Calculated properties

Crystal	Symmetry	Case	Method	Remark	⁹¹Zr anisotropic hyperfine coupling constant b (A∥ = a + 2b) [MHz]
monoclinic ZrO₂	-	Ni_Zr defect, charge +1, spin 1/2, about C1 symmetry, nucleus: Zr with 7 O at 2.04 to 2.42 Å, 2.42 Å from the atom with the most spin	r2SCAN on HSE06 geometries	hardly checked against measurements for such a metal; a lower, rearranged state exists; the isotropic part lacks core polarization; in a test radical the isotropic part was over 25% off the all-electron value	0.32
ordered Hf₀.₅Zr₀.₅O₂	Pc, monoclinic	Co_Hf defect, polar orthorhombic phase, Hf and Zr in alternate (001) planes, charge -1, spin 2, about C1 symmetry, nucleus: Zr with 7 O at 2.00 to 2.29 Å, 3.54 Å from the atom with the most spin	DD-PBE0 on HSE06 geometries	hardly checked against measurements for such a metal; the isotropic part lacks core polarization	-0.41